Task: estimate the HSE06 + SOC result for electrons in trigonal ordered Mg0.2Zn0.8Te in P3m1.
Answer: Seebeck coefficient S at T = 900 K and doping concentration 1e+18 cm⁻³ -449 uV/K, Seebeck coefficient S at T = 900 K and doping concentration 1e+19 cm⁻³ -268 uV/K and Seebeck coefficient S at T = 900 K and doping concentration 1e+20 cm⁻³ -158 uV/K

Task: estimate the DFT-r2SCAN result for Y2Cu4AuGa3 in P-4m2.
Answer: Vzz at the Au nucleus -10.5 ×10²¹ V/m², asymmetry parameter of the electric field gradient at Au 0.00, magnitude of CQ(Au) 138 MHz and highest ν_NQR(Au) 69.2 MHz

Task: estimate the r2SCAN+rVV10 result for CuAu(101)/fluorite-structured CoSi2(111).
Answer: Young–Dupré contact angle 33 °

Task: estimate the r2SCAN + SOC result for As2SeS2 in P21/c (remark: The undoped crystal's own electrons and holes change the coefficient by 10 μV/K or more up to 10¹⁸ per cm³ at 900 K, and the second set's often at heavier doping and lower temperature too. Those values hang on the gap, and on giving electrons and holes the same relaxation time. r2SCAN usually makes a gap too narrow. HSE06 gives these bands a gap of 1.80 eV).
Answer: Seebeck coefficient α without doping (second most conductive axis, T = 900 K) -47 uV/K, zero-doping Seebeck coefficient at 600 K in the third most conductive principal direction 67 uV/K and zero-doping Seebeck coefficient at 900 K in the third most conductive principal direction 23 uV/K

Q: What does r2SCAN shifted to the HSE06 gap give for RbInH2 in Pnma?
A: The absorption coefficient at 589 nm from direct transitions is 23 per μm.

Task: estimate the DFT-r2SCAN result for orthorhombic CaAu2 in Imma.
Answer: Vzz at the Au nucleus 19.6 ×10²¹ V/m² and asymmetry parameter of the electric field gradient at Au 0.26

Task: estimate the DFT-r2SCAN result for the 197Au Mössbauer spectrum of cubic Au4InSn12 in Im-3.
Answer: quadrupole splitting ΔEQ of Au 0.88 mm/s, Vzz at the Au nucleus 8.27 ×10²¹ V/m² and asymmetry parameter of the electric field gradient at Au 0.00

Q: What does G₀W₀@HSE06 give for tetragonal Cu2ZnSnS4 (CZTS) in I-4 (using the r²SCAN-relaxed structure)?
A: The calculated lowest direct bandgap is 1.61 eV.

Q: What does r2SCAN+rVV10 give for C44H28LiN4 in P-1?
A: The C–H nearest-neighbor distance is 1.08 Å, the distance between nearest carbon atoms is 1.36 Å, the C–N nearest-neighbor distance is 1.36 Å and the Li–N nearest-neighbor distance is 2.03 Å.

Q: What does DFT-r2SCAN give for the 193Ir Mössbauer spectrum of trigonal MnScIrO6 in P-31c?
A: The Ir IS vs. Ir metal is 0.01 mm/s, the quadrupole splitting ΔEQ of Ir is 1.82 mm/s, the Vzz at the Ir nucleus is 11.8 ×10²¹ V/m² and the asymmetry parameter of the electric field gradient at Ir is 0.00.

Q: What does HSE06 + SOC give for electrons in BaCa2BiAs in P4mm?
A: The maximum power factor per unit relaxation time (PF/τ) at 300 K is 5.5 ×10¹⁰ W/(m K² s), the maximum power factor per unit relaxation time (PF/τ) at 600 K is 19 ×10¹⁰ W/(m K² s) and the maximum power factor per unit relaxation time (PF/τ) at 900 K is 35 ×10¹⁰ W/(m K² s).

Q: What does r2SCAN + SOC give for electrons in 27R-silicon carbide?
A: The highest power factor normalised by the relaxation time at 600 K with a Seebeck coefficient of magnitude no less than 100 microvolts per K is 17 ×10¹⁰ W/(m K² s) and the highest power factor normalised by the relaxation time at 900 K with a Seebeck coefficient of magnitude no less than 100 microvolts per K is 29 ×10¹⁰ W/(m K² s).

Task: estimate the HSE06 + SOC result for holes in rhombohedral Bi2MgTe4 in R-3m.
Answer: Seebeck coefficient S at T = 900 K and doping concentration 1e+19 cm⁻³ 44 uV/K

Task: estimate the DFT-r2SCAN result for a neutral vacant indium site (VIn) in orthorhombic Ti4InN in Cmcm (under indium-rich conditions) (remark: ends as Ti on In's site beside a vacancy of Ti).
Answer: energy of formation 2.25 eV

Q: What does r2SCAN+U+rVV10 give for rhombohedral CsHgCo2Br8 in R-3?
A: The Vzz at the Hg nucleus is -1.88 ×10²¹ V/m² and the asymmetry parameter of the electric field gradient at Hg is 0.12.

Q: What does r2SCAN with HSE06 band edges give for silicon on the nitrogen site (SiN) in β-silicon nitride (Wyckoff 2c, x = 1/3, y = 2/3, z = 0.25) (remark: further charges may be stable)?
A: The transition level ε(+3/+2) measured from the VBM is 0.26 eV.

Q: What does DFT-r2SCAN give for a-Fe–Cr–Zr–P (53 at.% Fe, 18 at.% Cr, 9 at.% Zr and 20 at.% P) (remark: a learned potential made the glass)?
A: The mean coordination by solid-angle shells is 11.907 and the mean bond length by solid-angle shells is 2.64 Å.

Task: estimate the DFT-r2SCAN result for the 197Au Mössbauer spectrum of AuRhF5 in C2/c.
Answer: quadrupole splitting ΔEQ of Au -1.53 mm/s, Vzz at the Au nucleus -13.7 ×10²¹ V/m² and asymmetry parameter of the electric field gradient at Au 0.54

Q: What does r2SCAN+rVV10 give for monoclinic CoAuSb6 in C2/m?
A: The Vzz at the Au nucleus is 2.68 ×10²¹ V/m² and the asymmetry parameter of the electric field gradient at Au is 0.60.

Q: What does r2SCAN+rVV10 give for Ba2PtIn in Cm?
A: The Vzz at the Pt nucleus is 28.2 ×10²¹ V/m² and the asymmetry parameter of the electric field gradient at Pt is 0.81.

Q: What does r2SCAN + SOC give for monoclinic Pb2CeMnO6 in C2/m?
A: The m_orb(Mn) for M ∥ [0.47 0 1] is -0.026 μB and the Mn orbital magnetic moment (spin quantization axis along b) is -0.025 μB.

Task: estimate the r2SCAN with HSE06 band edges result for a tungsten substitutional on niobium (WNb) in monoclinic Nb2P4O15 in P21 (2a site (0.22, 0.98, 0.9), most favorable growth conditions for the defect) (remark: further charges may be stable).
Answer: defect formation energy of the +1 charge state for EF at the valence band edge -3.60 eV and defect formation energy of the 0 charge state for EF at the valence band edge 0.06 eV

Q: What does DFT-r2SCAN give for cubic K2AmTeO6 in Fm-3m?
A: The formation energy from the elements is -2.03 eV per atom.

Q: What does r2SCAN+U give for monoclinic Fe(SeO4)F in C2/c?
A: The rms vibrational amplitude of O in the a direction at 298 K is 0.116 Å, the √⟨u_b²⟩ of O at 298 K is 0.103 Å, the r.m.s. amplitude of thermal vibration of O along the c-axis at T = 298 K is 0.120 Å, the rms vibrational amplitude of F in the a direction at 298 K is 0.126 Å, the √⟨u_b²⟩ of F at 298 K is 0.120 Å and the r.m.s. amplitude of thermal vibration of F along the c-axis at T = 298 K is 0.075 Å.